Computed values

When monoclinic InGaAl2P2Sb2 (Cm) is calculated with PET-OMAD-S (machine-learned potential), the average volume per atom is 25.5 Å³ per atom.
We ran DD-PBE0 on a Bi-on-Sb substitution (BiSb) in rhombohedral Mg2InSbO6 (R3) (14.3% Bi) and found that its calculated largest spacing between adjacent energy levels near the Fermi level is 4.697 eV and its calculated energy of the lowest unoccupied state relative to the highest occupied state is 4.697 eV.
We ran PET-OMat-S (machine-learned potential) on Co2Zr2TiGe4 (Cm) and found that its E_f is -0.59 eV atom⁻¹.
We ran DFT-PBEsol on the (001) surface of TiV2Si6 (C222) (19.1 Å film) and found that its work function is 4.29 eV.
When a neutral Cu interstitial (Cu_{i}) in rhombohedral KB2SbO6 (R-3) (40-atom cell, from the pure elements) is calculated with hybrid DFT (HSE06) (remark: doubtful: it includes the strain energy of another functional's geometry), the energy of formation is 3.69 eV.
When trigonal PdNi(11-20) surface (P3m1) (7.9 Å film) is calculated with HISS (remark: doubtful: the run may have ended in a false, metastable or unconverged electronic or spin state), the density of states N(E) averaged over approximately EF ± 0.2 eV is 0.261 states/eV per atom, the DOS spin polarization near EF is -35.66 % and the maximum local spin moment is 1.028 μ_B.
When tetragonal YPd4Sb2(001) surface (P42/mnm) (6.5 Å film) is calculated with DFT-PBEsol, the density of states N(E) averaged over approximately EF ± 0.2 eV is 0.519 states/eV per atom.
We ran WC on trigonal MgBe2P2(11-20) surface (P-3m1) (5.4 Å film) and found that its ionisation energy is 5.09 eV.
We ran r2SCAN+rVV10 on a neutral Rh monovacancy (VRh) (next to 6 Ga and 3 Mg) in trigonal MgRhGa (P31m) (27-atom cell, from the pure elements) (remark: doubtful: it includes the strain energy of another functional's geometry) and found that its energy of formation is 1.59 eV.
We ran DFT-PBEsol on a neutral S monovacancy (VS) in orthorhombic Cu2ZnGeS2Se2 (Fmm2) (32-atom cell, from the pure elements) and found that its energy of formation is 2.33 eV.
When tetragonal SrRhGe3(100) surface (I4mm) (8.8 Å film) is calculated with hybrid DFT (HSE06), the work function is 3.77 eV.
We ran DFT (r2SCAN) on a Cu-on-Mn substitution (CuMn) in Heusler MnCo2Ge (1 in 8) and found that its density of states N(E) averaged over approximately EF ± 0.4 eV is 0.388 states/eV per atom, its net spin magnetic moment per cell is 40 μ_B and its maximum local spin moment is 3.342 μ_B.
We ran DFT (r2SCAN) on Hf substituting for U in UCu2Ge2 (I4/mmm) (1 in 5) (remark: doubtful: it includes the strain energy of another functional's geometry) and found that its substitution energy E_sub is 0.76 eV.
When Ga substituting for Sn in CuSn2 (Fm-3m) (1 in 16) is calculated with DFT-PBEsol (remark: doubtful), the density of states N(E) averaged over approximately EF ± 0.4 eV is 0.469 states/eV per atom.
When a P-on-Te substitution (PTe) (3-fold site) in triclinic AgInZrTe3 (P-1) (1 in 18) is calculated with r2SCAN-L (remark: doubtful: it includes the strain energy of another functional's geometry), the substitution energy E_sub is 0.61 eV.
We ran DFT (r2SCAN) on HfPtSi2 (Pmn21) and found that its E_f is -0.63 eV atom⁻¹.
We ran DFT (r2SCAN) on Pt3RhAl4 (Im-3m) and found that its average volume per atom is 14.1 Å³ per atom.
When a neutral O interstitial (O_{i}) in trigonal NaSrRhF6 (P312) (27-atom cell, from the pure elements) is calculated with SevenNet-l3i5 (machine-learned potential), the energy of formation is 1.25 eV.
When a neutral Mg monovacancy (VMg) in cubic MgRhPdGa (F-43m) (32-atom cell) is calculated with mBEEF, the density of states N(E) averaged over approximately EF ± 0.4 eV is 0.281 states/eV per atom.
We ran AM05 on a Hf-on-Ti substitution (HfTi) in cubic TiTaCr4 (F-43m) (1 in 4) and found that its density of states N(E) averaged over approximately EF ± 0.4 eV is 0.798 states/eV per atom.
When a (100) film of Pt4Ni5 (about 8 Å thick ({110} on the underlying cubic axes), with Cu for the outermost Ni) is calculated with HSEsol (remark: doubtful: the cells may be in different spin or electronic states, so their differences needn't come from the stated change), the density of states N(E) averaged over approximately EF ± 0.2 eV is 0.265 states/eV per atom, the DOS spin polarization near EF is 26.03 % and the maximum local spin moment is 1.266 μ_B.
When BaZn2Al2Ga3 (Cm) is calculated with hybrid DFT (HSE06) (remark: doubtful: it includes the strain energy of another functional's geometry), the E_f is -0.22 eV atom⁻¹.
When a Zr-on-Hf substitution (ZrHf) (6-fold site) in orthorhombic Hf5IrGa2 (Fmmm) (1 in 20) is calculated with r2SCAN+SOC, the density of states N(E) averaged over approximately EF ± 0.4 eV is 0.955 states/eV per atom.
We ran r2SCAN+D3(BJ)-ATM on a Zn-on-In substitution (ZnIn) (next to 3 As and 1 P) in monoclinic In4Ga3P3As4 (Cm) (1 in 12) (remark: doubtful) and found that its calculated largest spacing between adjacent energy levels near the Fermi level is 0.279 eV.